Computed values

r²SCAN gives pyrite-type SnO2 (Pa-3) a specific isochoric heat capacity c_v at T = 298 K of 0.367 J/g·K. r²SCAN predicts that scotlandite (PbSO3) has a heat of formation of -1.40 eV atom⁻¹. Experimentally, PbSO3 (phase not stated) has a formation enthalpy of -669.9 kJ/mol, or -1.389 eV/atom (298 K). r²SCAN gives LuTa3O9 (#62) (at T = 600 K) a κ_ph of 2.5 W/(m K), a lattice thermal conductivity without isotope scattering of 2.5 W/(m K), a lattice thermal conductivity at a grain size of 100 nm of 2.3 W/(m K), a thermal diffusivity due to phonons of 0.76 mm²/s, a C_V/V of 3.32 MJ/(m³ K) and a heat-capacity-weighted relative anharmonic linewidth (% of phonon frequency) of 5.3. r²SCAN predicts that Ga3SiCN3 (#6) has a gallium phonon band centre of 240 cm⁻¹, a silicon phonon band centre of 488 cm⁻¹, a carbon phonon band centre of 700 cm⁻¹ and a nitrogen phonon band centre of 614 cm⁻¹. r2SCAN+SOC predicts that free carriers (electrons) in PbS3 (#11) (remark: The undoped crystal's own electrons and holes change the coefficient by 10 μV/K or more up to 10¹⁸ per cm³ at 600 K and up to 10¹⁹ at 900 K, and the second set's often at heavier doping and lower temperature too. Those values hang on the gap, and on giving electrons and holes the same relaxation time. r2SCAN usually makes a gap too narrow. HSE06 gives these bands a gap of 0.60 eV) has a Seebeck coefficient at 900 K and a carrier concentration of 1e+18 cm⁻³ of -42 μV K⁻¹, a Seebeck coefficient at 900 K and a carrier concentration of 1e+19 cm⁻³ of -225 μV K⁻¹, a Seebeck coefficient at 900 K and a carrier concentration of 1e+20 cm⁻³ of -196 μV K⁻¹ and a Seebeck coefficient at 900 K and a carrier concentration of 1e+21 cm⁻³ of -87 μV K⁻¹. HSE06+SOC predicts that free carriers (electrons) in LiGaRh4O8 (#216) has a peak thermoelectric power factor per relaxation time at room temperature of 9.2 ×10¹⁰ W/(m K² s), a peak thermoelectric power factor per relaxation time at 600 K of 25 ×10¹⁰ W/(m K² s) and a peak thermoelectric power factor per relaxation time at 900 K of 42 ×10¹⁰ W/(m K² s). r2SCAN+U gives DyCrTeO6 (#163) a dysprosium phonon band centre of 124 cm⁻¹, a chromium phonon band centre of 333 cm⁻¹, a tellurium phonon band centre of 263 cm⁻¹ and an oxygen phonon band centre of 472 cm⁻¹. HSE06+SOC predicts that free carriers (electrons) in α-BaCu2S2 has a Seebeck coefficient at room temperature and a carrier concentration of 1e+18 cm⁻³ of -535 μV K⁻¹, a Seebeck coefficient at room temperature and a carrier concentration of 1e+19 cm⁻³ of -338 μV K⁻¹, a Seebeck coefficient at room temperature and a carrier concentration of 1e+20 cm⁻³ of -148 μV K⁻¹ and a Seebeck coefficient at room temperature and a carrier concentration of 1e+21 cm⁻³ of -33 μV K⁻¹. r2SCAN+SOC gives Cd2Zn2TeSe3 (C2) a σ/τ at zero doping and T = 600 K of 3.7e-05 ×10¹⁸ per Ω m s and a σ/τ at zero doping and T = 900 K of 0.0032 ×10¹⁸ per Ω m s. r2SCAN+rVV10 gives ScPSe2S2 (#2) (at T = 600 K) a v_median of heat carriers along the axis of smallest κ of 1.2 km s⁻¹ and a median relaxation time of heat-carrying phonons along the lowest-κ direction of 11 ps. r²SCAN predicts that HfOS (#198) has an electronic dielectric constant of 6.52, an ε_ionic of 8.84, an optical refractive index of 2.55, a birefringence of 0.000, a below-gap reflectance of 0.191 and an electronic polarizability of 7.09 Å³ per formula unit. HSE06+SOC predicts that electrons in SrGa2Se2S2 (Cccm) has a peak thermoelectric power factor per relaxation time at room temperature of 5.9 ×10¹⁰ W/(m K² s), a peak thermoelectric power factor per relaxation time at 600 K of 19 ×10¹⁰ W/(m K² s) and a peak thermoelectric power factor per relaxation time at 900 K of 31 ×10¹⁰ W/(m K² s). r²SCAN predicts that CaTi4(PO4)6 (#148) has an average LO phonon energy of 83 meV. r²SCAN predicts that CuAlTiS4 (Imma) has a Ti rms displacement from equilibrium along a, ⟨u_a²⟩^(1/2), at 298 K of 0.111 Å, a square root of the b-axis mean-square displacement of Ti at 298 K of 0.107 Å, a 298 K rms displacement ⟨u_c²⟩^(1/2) of titanium atoms of 0.102 Å, a S rms displacement from equilibrium along a, ⟨u_a²⟩^(1/2), at 298 K of 0.081 Å, a square root of the b-axis mean-square displacement of S at 298 K of 0.080 Å and a 298 K rms displacement ⟨u_c²⟩^(1/2) of sulfur atoms of 0.084 Å. r²SCAN predicts that FeRuTe4 (#10) (at T = 600 K) has a frequency at 50% cumulative lattice thermal conductivity for 100 nm grains of 85 cm⁻¹ and a frequency at 90% cumulative lattice thermal conductivity for 100 nm grains of 152 cm⁻¹. r²SCAN gives Lu4Zr3O12 (#1) a highest phonon frequency ω_max of 728 cm⁻¹, a highest Γ-point LO phonon wavenumber of 725 cm⁻¹, a phonon band centre of 338 cm⁻¹, a Debye temperature Θ_D based on the mean phonon frequency ⟨ω⟩ of 647 K, a width of the widest forbidden frequency range between phonon bands of 23 cm⁻¹ and an energy of zero-point lattice vibrations of 62.8 meV/atom. r2SCAN+rVV10 gives Mg2Ga2Te2S3 (#164) a theoretical E_g^dir of 2.30 eV and a theoretical E_gap with SO coupling of 1.34 eV. r2SCAN+rVV10 and r2SCAN predicts that InS (#187) has an average LO phonon energy of 37 meV. r²SCAN gives Cu2InAlSe4 (I-42m) a centre of the most intense infrared absorption band of 328 cm⁻¹, a highest infrared intensity among the vibrational modes of 697 km/mol, a sum of infrared (IR) band intensities of 1502 km/mol and a highest LO frequency of the IR-active modes of 378 cm⁻¹. r²SCAN predicts that Sr6ScAl(BO3)6 (#148) has a F_vib including zero-point energy at 50 K of 91 meV/atom, a F_vib including zero-point energy at 100 K of 89 meV/atom, a F_vib including zero-point energy at 200 K of 81 meV/atom, a F_vib including zero-point energy at 298 K of 67 meV/atom, a F_vib including zero-point energy at 600 K of -9 meV/atom and a F_vib including zero-point energy at 1000 K of -162 meV/atom. r2SCAN+rVV10 and PBEsol+U gives AlCrS3 (#36) a centre of the most intense infrared absorption band of 508 cm⁻¹, a highest infrared intensity among the vibrational modes of 537 km/mol, a sum of infrared (IR) band intensities of 1760 km/mol and a highest LO frequency of the IR-active modes of 543 cm⁻¹. r2SCAN+rVV10 gives β-KBiSe2 a closest Bi–Se contact distance of 2.96 Å and a closest K–Se contact distance of 3.28 Å. r²SCAN predicts that Ba2TaN3 (C2/c) has an rms atomic displacement of barium per Cartesian direction at 298 K of 0.099 Å, an rms atomic displacement of tantalum per Cartesian direction at 298 K of 0.072 Å and an rms atomic displacement of nitrogen per Cartesian direction at 298 K of 0.110 Å. r²SCAN gives Sr3MgTa2O9 (P-3m1) (remark: has imaginary modes) a static dielectric constant of 42.5. Experiment gives it a static permittivity of 22 (ceramic, at microwave frequency).